Calculated properties

Crystal & Symmetry & Theory & Absorption of a small sphere in water (400 to 700 nm) [μm²/μm³] & Absorption of a small sphere in water (700 to 1350 nm) [μm²/μm³] \\
\hline
Sn4RhRu & I4/mcm & r2SCAN meta-GGA & 14 & 6.2 \\
In7Ag5Ba & Imm2 & r2SCAN meta-GGA & 12 & 2.6 \\
AuPt9Zr2 & P4/mmm & r2SCAN meta-GGA & 11 & 3.8 \\
PtPd9Sb2 & P4/mmm & r2SCAN meta-GGA & 14 & 3.6 \\
antiperovskite Nd3SnN & Pm-3m & r2SCAN+rVV10 & 17 & 6.4 \\
Ta2SeS2 & P21/m & r2SCAN meta-GGA & 10 & 7.3 \\
LaCuZn4 & P-6m2 & r2SCAN meta-GGA & 16 & 5.6 \\
Y8SiSe3S4 & R-3m & r2SCAN meta-GGA & 33 & 14 \\
AuMg2 & P-62m & r2SCAN meta-GGA & 12 & 2.6 \\
AlNi5Y12 & Immm & r2SCAN meta-GGA & 18 & 5.2 \\
AlPdNb & Cmcm & r2SCAN meta-GGA & 15 & 4.8 \\
ZnCuRh2Sc4 & R-3m & r2SCAN meta-GGA & 21 & 9.2 \\